4H-carborundum, defect pair of a B atom occupying a C lattice site and a B atom occupying a Si lattice site (B_C–B_Si), 4H polytype, charge 0, Cs symmetry, atom: the defect's B nearest to Si, with 3 Si as neighbours by r²SCAN -> highest single-atom vibrational wavenumber with all other atoms frozen 812 cm-1, second-highest vibrational wavenumber from the single-atom partial Hessian (all other atoms frozen) 802 cm-1, lowest principal Einstein frequency of the atom with the rest of the lattice held fixed 406 cm-1
aluminium arsenide, defect pair of a Si atom occupying an Al lattice site and an Al-site vacancy (Si_Al–V_Al), charge -2, Cs symmetry, atom: the defect's Si, with 4 As as neighbours by HSE06 at r2SCAN's lattice -> highest local vibrational mode (LVM) frequency with only this atom allowed to move (64-site supercell, single-k-point sampling) 362 cm-1
cubic diamond (carbon), defect pair of a substitutional N dopant and a lattice vacancy (N_C–V_C), charge -1, C3v symmetry, atom: the defect's N, with 3 C as neighbours by r²SCAN -> highest single-atom vibrational wavenumber with all other atoms frozen 936 cm-1, second-highest vibrational wavenumber from the single-atom partial Hessian (all other atoms frozen) 932 cm-1, lowest principal Einstein frequency of the atom with the rest of the lattice held fixed 678 cm-1
aluminium nitride, defect pair of a Ca atom occupying an Al lattice site and the H interstitial (Ca_Al–H_i), charge +1, C1 symmetry, atom: the defect's H, with 1 N as neighbours by r²SCAN -> highest single-atom vibrational wavenumber with all other atoms frozen 3237 cm-1, second-highest vibrational wavenumber from the single-atom partial Hessian (all other atoms frozen) 1017 cm-1, lowest principal Einstein frequency of the atom with the rest of the lattice held fixed 959 cm-1
elemental silicon, defect pair of a substitutional B dopant and the Fe interstitial (B_Si–Fe_i), charge +1, Cs but nearly C3v symmetry, atom: the defect's B, with 4 Si and 1 Fe as neighbours by r²SCAN -> highest single-atom vibrational wavenumber with all other atoms frozen 581 cm-1, second-highest vibrational wavenumber from the single-atom partial Hessian (all other atoms frozen) 493 cm-1, lowest principal Einstein frequency of the atom with the rest of the lattice held fixed 464 cm-1
zinc-blende GaAs [F-43m], C on As's site next to Te on As's site, charge 0, Cs symmetry, atom: the defect's C, with 4 Ga as neighbours by r²SCAN -> highest single-atom vibrational wavenumber with all other atoms frozen 570 cm-1, second-highest vibrational wavenumber from the single-atom partial Hessian (all other atoms frozen) 547 cm-1, lowest principal Einstein frequency of the atom with the rest of the lattice held fixed 538 cm-1
rhombohedral lanthanum aluminium oxide [R-3c], H interstitial (H_i), charge -1, Ci symmetry, atom: the defect's H, with 2 La and 4 O as neighbours by r²SCAN -> highest single-atom vibrational wavenumber with all other atoms frozen 2046 cm-1, second-highest vibrational wavenumber from the single-atom partial Hessian (all other atoms frozen) 1079 cm-1, lowest principal Einstein frequency of the atom with the rest of the lattice held fixed 1053 cm-1
hafnium(IV) oxide [Pca2_1], defect pair of a C atom occupying an O lattice site and an Y atom occupying a Hf lattice site (C_O–Y_Hf), charge 0, at a 4-fold site of O, C1 symmetry, atom: the defect's C, with 1 O, 3 Hf and 1 Y as neighbours by r²SCAN -> highest single-atom vibrational wavenumber with all other atoms frozen 736 cm-1, second-highest vibrational wavenumber from the single-atom partial Hessian (all other atoms frozen) 642 cm-1, lowest principal Einstein frequency of the atom with the rest of the lattice held fixed 482 cm-1
2H-moly disulfide [P6_3/mmc], C atom occupying a S lattice site (C_S), 2H polytype, at the measured lattice, charge -1, C3v symmetry, atom: the defect's C, with 3 Mo as neighbours by r²SCAN -> highest single-atom vibrational wavenumber with all other atoms frozen 576 cm-1, second-highest vibrational wavenumber from the single-atom partial Hessian (all other atoms frozen) 570 cm-1, lowest principal Einstein frequency of the atom with the rest of the lattice held fixed 560 cm-1
cubic Y2O3 [Ia-3], Ca on Y's site next to N on O's site, charge +1, C1 symmetry, atom: the defect's N, with 1 O, 1 Ca and 2 Y as neighbours by r²SCAN -> highest single-atom vibrational wavenumber with all other atoms frozen 744 cm-1, second-highest vibrational wavenumber from the single-atom partial Hessian (all other atoms frozen) 360 cm-1, lowest principal Einstein frequency of the atom with the rest of the lattice held fixed 258 cm-1
sapphire (aluminum(III) oxide), P atom occupying an Al lattice site (P_Al), charge -1, C3 symmetry, atom: the defect's P, with 3 O as neighbours by r²SCAN -> highest single-atom vibrational wavenumber with all other atoms frozen 330 cm-1, second-highest vibrational wavenumber from the single-atom partial Hessian (all other atoms frozen) 330 cm-1, lowest principal Einstein frequency of the atom with the rest of the lattice held fixed 284 cm-1
monoclinic zirconium(IV) oxide [P2_1/c], defect pair of a C atom occupying an O lattice site and a Ti atom occupying a Zr lattice site (C_O–Ti_Zr), charge +4, at a 3-fold site of O, C1 symmetry, atom: the defect's C, with 2 O and 1 Ti as neighbours by r²SCAN (remark: the structure may be metastable in r2SCAN) -> highest single-atom vibrational wavenumber with all other atoms frozen 1185 cm-1, second-highest vibrational wavenumber from the single-atom partial Hessian (all other atoms frozen) 1085 cm-1, lowest principal Einstein frequency of the atom with the rest of the lattice held fixed 481 cm-1